formula	space group	theory	remark	energy relative to the composition-weighted average of Ni3Ge and Ni3Pb in their Pm-3m forms [meV/atom]
trigonal nickel lead germanide Ni9PbGe2	P-3m1, no. 164	r2SCAN+rVV10	doubtful: it includes the strain energy of another functional's geometry	35.39